diamond-cubic Ge [No. 227], titanium in an interstitial position, at the measured lattice, charge +2, spin 1, about C3v symmetry, nucleus: Ti with 10 Ge at 2.57 to 2.93 Å, part of the defect and with the most spin by HSE (remark: transition-metal guests' couplings missed their lab check; much of the isotropic part may be the PAW potential's error; the orbital term is left out, and may be large) -> isotropic part of the ⁴⁷Ti hyperfine tensor 22.0 MHz